Simulation summary

crystal & system & functional & remark & d(Rh–H) [Å] & minimum Rh–Rh bond length [Å] & longest Rh–Rh bond [Å] \\
\hline
clean Rh(111) surface & surface Rh atom (bonded to 2 H and 9 Rh; 0.1 Å above the adsorbate-free surface's top heavy atom; one of 6 alike) beside reacted trisilylamine (split into H3NSi3 (on Rh) and 6 × H (on Rh)), surface concentration Γ = 1.01 nm⁻² & r²SCAN+rVV10 & other products may be lower & 1.88 & 2.64 & 2.70 \\